Calculated properties

Compound	Space group	System	Theory	Mean distance from N to 3 Si neighbours (for the defect's N, 64-site cell, one k-point) [Å]
diamond cubic Si	Fd-3m	Ge on Si's site next to N on Si's site, charge -1, C3v symmetry	RPBE at r²SCAN's lattice	1.850